Simulation summary

Nb6AlTe (Pm-3) / r2SCAN / transition temperature T_c calculated with μ* set to 0.10 27 K / transition temperature T_c calculated with μ* set to 0.16 21 K
Nb5Cu4Si4 (I4/m) / r2SCAN / transition temperature T_c calculated with μ* set to 0.10 0.00 K / transition temperature T_c calculated with μ* set to 0.16 0.00 K
Zr3TiN4 (R-3m) / r2SCAN / transition temperature T_c calculated with μ* set to 0.10 16 K / transition temperature T_c calculated with μ* set to 0.16 10 K
Cu3Au-type Mg3In / r2SCAN / transition temperature T_c calculated with μ* set to 0.10 0.36 K / transition temperature T_c calculated with μ* set to 0.16 0.00 K
beta-TiCu3 / r2SCAN / transition temperature T_c calculated with μ* set to 0.10 0.24 K / transition temperature T_c calculated with μ* set to 0.16 0.00 K
Zr6ON2 (Pnnm) / r2SCAN / transition temperature T_c calculated with μ* set to 0.10 6.5 K / transition temperature T_c calculated with μ* set to 0.16 2.9 K
CaCu5-type YCu5 (P6/mmm) / r2SCAN / transition temperature T_c calculated with μ* set to 0.10 0.00 K / transition temperature T_c calculated with μ* set to 0.16 0.00 K
D022 hafnium trialuminide / r2SCAN / transition temperature T_c calculated with μ* set to 0.10 0.00 K / transition temperature T_c calculated with μ* set to 0.16 0.00 K
LaYZn2Ge2 (P63/mmc) / r2SCAN / transition temperature T_c calculated with μ* set to 0.10 0.00 K / transition temperature T_c calculated with μ* set to 0.16 0.00 K
ScAg2 (I4/mmm) / r2SCAN / transition temperature T_c calculated with μ* set to 0.10 0.00 K / transition temperature T_c calculated with μ* set to 0.16 0.00 K
ordered Hf0.5Ti0.5B2 (P6/mmm) / r2SCAN / transition temperature T_c calculated with μ* set to 0.10 0.00 K / transition temperature T_c calculated with μ* set to 0.16 0.00 K
L21 Cu2HfAl / PBEsol + spin-orbit coupling / transition temperature T_c calculated with μ* set to 0.10 0.14 K / transition temperature T_c calculated with μ* set to 0.16 0.00 K
ScRhSi2 (Pnma) / r2SCAN / transition temperature T_c calculated with μ* set to 0.10 0.00 K / transition temperature T_c calculated with μ* set to 0.16 0.00 K
BaPtSi3 (I4mm) / r2SCAN / transition temperature T_c calculated with μ* set to 0.10 3.3 K / transition temperature T_c calculated with μ* set to 0.16 1.1 K
PdPtAuIn (Pmmm) / r2SCAN / transition temperature T_c calculated with μ* set to 0.10 0.00 K / transition temperature T_c calculated with μ* set to 0.16 0.00 K
Mg3Pt2Au (P4/mmm) / r2SCAN / transition temperature T_c calculated with μ* set to 0.10 0.00 K / transition temperature T_c calculated with μ* set to 0.16 0.00 K
HfRh3Zn2 (P-3m1) / PBEsol + spin-orbit coupling / transition temperature T_c calculated with μ* set to 0.10 0.00 K / transition temperature T_c calculated with μ* set to 0.16 0.00 K
LaPdAg2 (Cmcm) / r2SCAN / transition temperature T_c calculated with μ* set to 0.10 0.00 K / transition temperature T_c calculated with μ* set to 0.16 0.00 K
SrAuIn3 (I4mm) / PBEsol + spin-orbit coupling / transition temperature T_c calculated with μ* set to 0.10 0.51 K / transition temperature T_c calculated with μ* set to 0.16 0.00 K
Pd3In7 (Im-3m) / r2SCAN / transition temperature T_c calculated with μ* set to 0.10 0.00 K / transition temperature T_c calculated with μ* set to 0.16 0.00 K
ordered TiGe0.25Si0.75 (P21/m) / r2SCAN / transition temperature T_c calculated with μ* set to 0.10 0.00 K / transition temperature T_c calculated with μ* set to 0.16 0.00 K
VB3 (C2/m) / r2SCAN / transition temperature T_c calculated with μ* set to 0.10 0.00 K / transition temperature T_c calculated with μ* set to 0.16 0.00 K
Ir3Cu (R-3m) / PBEsol + spin-orbit coupling / transition temperature T_c calculated with μ* set to 0.10 0.15 K / transition temperature T_c calculated with μ* set to 0.16 0.00 K
Sc2VCo3 (R-3m) / r2SCAN / transition temperature T_c calculated with μ* set to 0.10 0.12 K / transition temperature T_c calculated with μ* set to 0.16 0.00 K
NiGa2 (I4/mmm) / r2SCAN / transition temperature T_c calculated with μ* set to 0.10 0.59 K / transition temperature T_c calculated with μ* set to 0.16 0.00 K
Mg5In2 (Ibam) / r2SCAN / transition temperature T_c calculated with μ* set to 0.10 0.37 K / transition temperature T_c calculated with μ* set to 0.16 0.00 K
YRhAl (Pnma) / r2SCAN / transition temperature T_c calculated with μ* set to 0.10 2.2 K / transition temperature T_c calculated with μ* set to 0.16 0.76 K
ZrCuSiP (P4/nmm) / r2SCAN / transition temperature T_c calculated with μ* set to 0.10 0.00 K / transition temperature T_c calculated with μ* set to 0.16 0.00 K
TiGeSb (P4/nmm) / PBEsol + spin-orbit coupling / transition temperature T_c calculated with μ* set to 0.10 0.00 K / transition temperature T_c calculated with μ* set to 0.16 0.00 K
Sr3Ir4Sn4 (I-43m) / PBEsol + spin-orbit coupling / transition temperature T_c calculated with μ* set to 0.10 3.4 K / transition temperature T_c calculated with μ* set to 0.16 1.6 K
PtAg3 (Pm-3m) / PBEsol + spin-orbit coupling / transition temperature T_c calculated with μ* set to 0.10 0.00 K / transition temperature T_c calculated with μ* set to 0.16 0.00 K
Sc3As2S (P-3m1) / r2SCAN / transition temperature T_c calculated with μ* set to 0.10 0.00 K / transition temperature T_c calculated with μ* set to 0.16 0.00 K